Simulation summary

ScAu2Al (Fm-3m), (110) surface, 11.5 Å film; vdW-DF-cx; density of states within about 0.2 eV of the Fermi level 0.506 states/eV per atom
MoSi2-type Ti2Pd (101) surface, 14.7 Å thick layer; AM05; density of states within about 0.2 eV of the Fermi level 0.940 states/eV per atom
SrAgCu (I-4m2); PBEsol; density of states within about 0.2 eV of the Fermi level 0.410 states/eV per atom; shear modulus (Hill average) 18.55 GPa; Young's modulus (Hill average) 49.59 GPa; elastic constant C11 63.67 GPa; elastic constant C12 37.67 GPa; elastic constant C13 43.31 GPa
Au2Ag8In (001) surface (C2/m), 18.7 Å thick layer; HISS; density of states within about 0.2 eV of the Fermi level 0.222 states/eV per atom
Cr4Ru (I4/m); r2SCAN; density of states within about 0.2 eV of the Fermi level 1.081 states/eV per atom
MnCr2TaO8, (010) film, thickness t ≈ 10 Å (ordered-cell indices); r2SCAN (remark: not the ground state); density of states within about 0.2 eV of the Fermi level 0.341 states/eV per atom; spin polarisation near the Fermi level 100 %; largest spin moment on one atom 3.241 μB
CoNiSn4 (11-20) surface (R-3m), 6.5 Å thick layer; r²SCAN+rVV10 (remark: doubtful); density of states within about 0.2 eV of the Fermi level 0.689 states/eV per atom
CrB-type YGe (100) surface, 10.6 Å thick layer; optPBE-vdW; density of states within about 0.2 eV of the Fermi level 0.765 states/eV per atom